{"formula": "C migration along the CH2–Si⁴⁺–CH2 path (each CH2 replacing O) at the Si(110)/SiO2 interface under +2.0% strain (model D, around site 25, Si–O–Si angles of 141° and 127°)", "xc": "PET-MAD (a learned potential)", "energy after the jump minus energy before [eV]": 3.53, "activation energy for migration [eV]": 3.89}